Computed values

PBE0-D3(BJ)//ωB97X-D3(BJ) predicts that the gas-phase ligand exchange MoO2Cl2 + SiH(CH3)3 → MoH(O)2Cl + SiCl(CH3)3 (remark: not checked against measurements) has a ΔHr(T = 298 K) of 15.9 kJ/mol. ωB97M-V/SMD//B3LYP-D4 predicts that the first TS of the aqueous Si(OH)3-OSiF3 + HF reaction (Si-O bond breaking, cluster model of SiO2) (3 further explicit waters, etchant at 1 mol/L, associative path; at this point: Si-F forms and 2 H transfers) has a Si-O Wiberg bond order (bond to the leaving group) of 0.59, a partial charge on the central Si from IAO population analysis of 1.93 e, a net atomic charge of the leaving O from IAO population analysis of -1.02 e and a Wiberg bond order (WBO) of the forming silicon–fluorine bond of 0.18. r2SCAN gives a Zn atom (bonded to 4 O at 1.94 to 2.08 Å) in a-InGaZnO4 obtained at a quenching rate of 270 K ps⁻¹ (defect-free, melt-quenched sample 2) (remark: such values missed their lab check; a learned potential made the glass) a ⁶⁷Zn quadrupole coupling constant (C_Q) of -17.6 MHz and an asymmetry parameter of the nuclear quadrupole interaction of 0.44. HSE06 gives Bi incorporated on the S sublattice in 2H-MoS2 (each chemical potential set to the energy per atom of the pure element) (remark: not checked against measurements) an E_form (EF at midgap) of 2.25 eV, a thermodynamically stable charge state at EF = E_VBM + Eg/2 of -1 e, a defect formation energy of the 0 charge state for EF at the valence band edge of 2.76 eV and a defect formation energy of the -1 charge state for EF at the valence band edge of 2.97 eV. LAK on r2SCAN geometries predicts that an H on metal at an O vacancy holding two H (charge 0) in amorphous 10:1:1 indium-gallium-zinc oxide (remark: such values missed their lab check, which had only other elements; a learned potential made the glass) has a magnitude of the ²H NQCC C_Q, 8-site average of 0.053 MHz, a ²H quadrupole coupling e²qQ/h (C_Q), smallest magnitude among 8 sites of 0.029 MHz, a largest ²H NMR quadrupolar coupling magnitude C_Q in a set of 8 sites of 0.077 MHz and a 1σ scatter of absolute ²H C_Q values over 8 sites of 0.017 MHz. ωB97X-D3(BJ) gives gaseous SiMe2(vinyl)⁺ (singlet, cation of: dimethyl(vinyl)silicon) a stockholder (Hirshfeld) charge on Si of 0.68 e, a Hirshfeld charge per methyl ligand of 0.09 e and a q_Hirshfeld(vinyl) of 0.15 e. HSE06 (partly with r2SCAN force constants) + T-matrix and Boltzmann transport predicts that the Fe interstitial in rutile SnO2 (defect conc. 1E20/cm3, q = +3, 5 unpaired e⁻, directional avg., excl. free-carrier scattering) (remark: the same calculation in r2SCAN missed its lab check on dopants that give free carriers; the defect's scattering is probably a little low; leaves out scattering by the defect's spin or reorientation) has a 300 K lattice thermal conductivity with phonon MFPs boundary-limited to 20 nm of 8.60 W m-1 K-1, a 300 K lattice thermal conductivity with phonon MFPs boundary-limited to 100 nm of 13.5 W m-1 K-1 and a 300 K lattice thermal conductivity with phonon MFPs boundary-limited to 1000 nm of 19.9 W m-1 K-1. LDA predicts that AlN (wurtzite), Hf content 18.8% of cation sites, compensating cation vacancies 6.25% of cation sites (zero stress, single Al36Hf9N48 SQS, monodomain state) (remark: not checked against measurements) has a piezoelectric coefficient e33 of 3.01 C/m2, a piezoelectric coefficient e31 of -0.50 C/m2, a piezoelectric coefficient e15 of -0.33 C/m2 and an e31,eff of a substrate-clamped thin film of -2.12 C/m2. rev-vdW-DF2//r2SCAN+rVV10 predicts that the etch step *Hf + *OH + HF(g) → *Hf-F + H2O(g) (HF turning OH into H2O) on hydroxylated m-HfO2(-111) with 2.3 terminal and 2.3 bridging OH/nm² (1.31 nm² surface cell) (remark: not checked against measurements; a barrierless path may exist; a higher saddle may lie on the way; a lower path may exist; the saddle covers only a later part of the step) has an activation energy referenced to the starting configuration of the path of 0.09 eV and an energy of the transition state relative to the isolated reactants of -1.32 eV. HSE06 on r2SCAN geometries gives As_Ge at the 30° Shockley partial in Ge in Fd-3m (Burgers vector 1/6⟨112⟩, line along ⟨110⟩, glide plane (111), core structure: glide set, with its core atoms paired along the line, one defect per 16.1 Å of line) (remark: the same calculation in r2SCAN missed its lab check in Si; an electronic state is unsure) a dislocation binding energy of the defect with charge +1, positive if attractive of 0.18 eV. scalar-relativistic r2SCAN predicts that an isolated pair of neutral Cl and Cu atoms (lowest electronic state found) has an ε_HOMO(R = 1.8 Å) of -6.14 eV. PBEsol + Kubo-Greenwood predicts that anti-site disordering in Al3Zr in Pm-3m (LRO parameter 0.74, ordered = 1, random = 0, no phonons, orientation-averaged) (remark: not checked against measurements) has a ρ0 of 107 μΩ·cm. r2SCAN ΔSCF predicts that a pair made of W incorporated on the In sublattice and the In vacancy in bixbyite In2O3 in Ia-3 (charge 0, on the In site with 6 O at 2.18 Å and the In site with 6 O at 2.13 to 2.23 Å, atom: In with 6 O at 2.09 to 2.45 Å, 3.4 Å from the defect) (remark: such values missed their lab check, which had only other elements) has an In 3d core-level shift relative to the same site in the perfect crystal of 0.34 eV, an In 3d core-level binding energy shift relative to the average over In sites in the perfect crystal of 0.36 eV, an In 3d BE shift due to initial-state effects, relative to the same lattice site in the pristine bulk of 0.36 eV and a final-state contribution to the In 3d core-level shift relative to the same site in the perfect crystal of -0.02 eV. r2SCAN + T-matrix and Boltzmann transport gives Sn incorporated on the Ga sublattice in β-Ga2O3 (q = +1 defects on Ga(oct) sites at 1E20/cm³, excl. free-carrier scattering) (remark: this method missed its lab check on dopants that give free carriers; the defect's scattering is probably a little low) an average defect scattering rate of 1.5 THz phonons from the force-constant difference alone of 0.25 ns⁻¹, an average defect scattering rate of 2 THz phonons from the force-constant difference alone of 1.2 ns⁻¹, an average defect scattering rate of 3 THz phonons from the force-constant difference alone of 4.2 ns⁻¹, an average defect scattering rate of 4 THz phonons from the force-constant difference alone of 19 ns⁻¹ and an average defect scattering rate of 6 THz phonons from the force-constant difference alone of 23 ns⁻¹. r2SCAN+rVV10 predicts that the reaction [C5H13O2Si]* + Mo(NtBu)2(NMe2)2 → NMe2* + [C5H13O2Si]Mo(NtBu)2(NMe2)* (Mo(NtBu)2(NMe2)2 = bis(tert-butylimido)bis(dimethylamido)molybdenum) at a full inhibitor layer of trimethoxy(propyl)silane (bound by Si(nPr)(OMe)3 → SiC5H13O2* + CH2O* + ½ H2; 2.0 per nm²) on bare Mo(110) (1.54 nm² cell) (remark: not checked against measurements; from a constrained structure, not a true saddle) has an apparent barrier (transition state vs. separated reactants) of 2.20 eV and a surface reaction barrier starting from the adsorbed state of 3.10 eV. rev-vdW-DF2 predicts that Al(CH3)2 adsorbed on Al-terminated θ-CuAl2(001) has an adsorbate net charge from Bader charge analysis of 0.10 e, a work function shift on adsorption at 1 adsorbate per 1.46 nm² of -0.11 eV and a highest harmonic vibrational frequency of the adsorbate of 3008 1/cm.